Computed values

Task: estimate the PET-OMat-S (machine-learned potential) result for the neutral Ti_Ni defect (site 4 of 4) in Ni₉TiSb₂ (P4/mmm, no. 123) (vs. pure elements, 48 atoms/cell).
Answer: defect formation energy 0.18 eV

Q: What does r2SCAN+rVV10 give for the neutral V_Zn defect in ZnPt₆Sb (Fm3̄m, no. 225) (vs. pure elements, 32 atoms/cell) (remark: doubtful)?
A: The defect formation energy is 2.12 eV.

Task: estimate the HSE06 hybrid DFT result for the neutral In_Pd defect in In₂CuNiPd (P3m1, no. 156) (vs. pure elements, 30 atoms/cell) (remark: doubtful: it includes the strain energy of another functional's geometry).
Answer: defect formation energy 0.67 eV

Task: estimate the r2SCAN meta-GGA result for the neutral V_Au defect (next to 1 Au, 5 Hf and 4 Rh) in Au₃RhHf₂ (P4mm, no. 99) (vs. pure elements, 24 atoms/cell) (remark: doubtful).
Answer: defect formation energy 1.87 eV

Q: What does GGA-PBEsol give for the neutral Tl_Tc defect in TcTl₂Cl₆ (Fm3̄m, no. 225) (vs. pure elements, 36 atoms/cell)?
A: The defect formation energy is 0.54 eV.

Q: What does GGA-PBEsol give for the neutral V_Mo defect (next to 4 Mo and 4 Ta) in Mo₃Ta₅ (Pmm2, no. 25) (Mo-rich case, periodic cell with 32 atoms)?
A: The defect formation energy is 3.81 eV.

Task: estimate the r2SCAN meta-GGA result for the neutral V_O defect (site 7 of 7) in Zn₆MgO₇ (Cm, no. 8) (vs. pure elements, 28 atoms/cell).
Answer: defect formation energy 5.12 eV

Task: estimate the GGA-PBEsol result for a neutral Zn-on-Cd antisite (next to 4 S) in Cd2Zn5S6Se (R3m) (42-atom cell, from the pure elements).
Answer: defect formation energy -0.52 eV

Task: estimate the rVV10 result for a neutral Sn vacancy (site 2 of 2) in TaSn3S8 (P-3m1) (36-atom cell, from the pure elements).
Answer: defect formation energy 5.51 eV

Task: estimate the r2SCAN meta-GGA result for the neutral Sn_Mn defect in SnInPd₄Mn₂ (R3̄m, no. 166) (vs. pure elements, 32 atoms/cell) (remark: doubtful: it includes the strain energy of another functional's geometry).
Answer: defect formation energy 1.12 eV

Q: What does GGA-PBEsol give for a neutral F interstitial in FrIBrCl (R3m) (32-atom cell, from the pure elements)?
A: The defect formation energy is -0.79 eV.

Task: estimate the r2SCAN meta-GGA result for a neutral S vacancy in marcasite FeS2 (Pnnm) (24-atom cell, Fe-rich).
Answer: defect formation energy 2.41 eV

Task: estimate the r2SCAN meta-GGA result for the neutral V_Zn defect (14-fold site) in Zn₈Co₄Hf (C2/m, no. 12) (vs. pure elements, 26 atoms/cell).
Answer: defect formation energy 1.41 eV

Q: What does r2SCAN+rVV10 give for a neutral Ru-on-Ni antisite in RuPt2NiAl4 (I4/mmm) (32-atom cell, from the pure elements)?
A: The defect formation energy is -0.70 eV.

Q: What does optB88-vdW give for the neutral Teᵢ defect in Zn₂Cd₂Se₃Te (Pm, no. 6) (vs. pure elements, 32 atoms/cell) (remark: doubtful: it includes the strain energy of another functional's geometry)?
A: The defect formation energy is 2.26 eV.

Q: What does GGA-PBEsol give for the neutral V_Sc defect in AlAu₄ScMg₂ (R3̄m, no. 166) (vs. pure elements, 32 atoms/cell)?
A: The defect formation energy is 2.47 eV.

Task: estimate the SOGGA result for the neutral Hgᵢ defect in ZnHgSe₂ (P3m1, no. 156) (vs. pure elements, 48 atoms/cell) (remark: doubtful: it includes the strain energy of another functional's geometry).
Answer: defect formation energy 1.24 eV

Task: estimate the GGA-PBEsol result for a neutral Ge interstitial in Ge5Si3C6 (P1) (28-atom cell, from the pure elements).
Answer: defect formation energy 3.90 eV

Q: What does MS1 give for the neutral V_Te defect (next to 1 Ga and 5 In) in GaIn₂Te₂Se (I4mm, no. 107) (vs. pure elements, 30 atoms/cell) (remark: doubtful: it includes the strain energy of another functional's geometry)?
A: The defect formation energy is 1.09 eV.

Q: What does r2SCAN meta-GGA give for a neutral B interstitial in Pt3CuAl6 (P3m1) (40-atom cell, from the pure elements)?
A: The defect formation energy is 2.56 eV.

Task: estimate the HSE06 hybrid DFT result for the neutral V_Pd defect in BiSnAuPd (P3m1, no. 156) (vs. pure elements, 36 atoms/cell) (remark: doubtful: it includes the strain energy of another functional's geometry).
Answer: defect formation energy 1.14 eV

Q: What does PET-OMat-S+D3(BJ) (machine-learned potential) give for the neutral V_S defect (site 1 of 2) in Cu₂SrGeS₄ (P3₂21, no. 154) (vs. pure elements, 24 atoms/cell)?
A: The defect formation energy is 2.29 eV.

Q: What does r2SCAN+SOC give for a neutral B interstitial in SrAuZn3 (I4mm) (25-atom cell, from the pure elements)?
A: The defect formation energy is 1.53 eV.

Q: What does r2SCAN meta-GGA give for the neutral V_C defect (site 5 of 6) in MoWSi₄C₆ (P3m1, no. 156) (vs. pure elements, 48 atoms/cell)?
A: The defect formation energy is 2.03 eV.

Task: estimate the HSE06 hybrid DFT result for a neutral O vacancy in Ba2CdTeO6 (Fm-3m) (30-atom cell, from the pure elements) (remark: doubtful: it includes the strain energy of another functional's geometry).
Answer: defect formation energy 3.52 eV

Q: What does GGA-PBEsol give for the neutral S_Tl defect in Tl₂ThLi₂S₄ (C2/m, no. 12) (vs. pure elements, 36 atoms/cell)?
A: The defect formation energy is 1.96 eV.

Q: What does HSE06 hybrid DFT give for the neutral Yᵢ defect in InY₅Se₄ (I4/m, no. 87) (vs. pure elements, 30 atoms/cell) (remark: doubtful: it includes the strain energy of another functional's geometry)?
A: The defect formation energy is 4.75 eV.

Q: What does GGA-PBEsol give for the neutral Sr_Ba defect (site 2 of 2) in SrBa₄Te₅ (R3̄m, no. 166) (vs. pure elements, 30 atoms/cell)?
A: The defect formation energy is 0.17 eV.

Task: estimate the GGA-PBEsol result for a neutral Zr-on-Rh antisite in Zr4RuRh (P4/mmm) (24-atom cell, from the pure elements).
Answer: defect formation energy 2.36 eV

Q: What does GGA-PBEsol give for the neutral V_O defect (next to 1 Bi and 3 Pb) in BiPbO₂F (P2₁/m, no. 11) (vs. pure elements, 30 atoms/cell)?
A: The defect formation energy is 3.58 eV.

Q: What does HSE06 hybrid DFT give for the neutral V_Hf defect in MnCr₃Hf₂ (R3̄m, no. 166) (vs. pure elements, 24 atoms/cell) (remark: doubtful: it includes the strain energy of another functional's geometry)?
A: The defect formation energy is 5.50 eV.

Task: estimate the HSE06 hybrid DFT result for the neutral V_Sn defect in a sheet of SnTiS₃Se (vs. pure elements, 36 atoms/cell) (remark: doubtful: it includes the strain energy of another functional's geometry).
Answer: defect formation energy 2.76 eV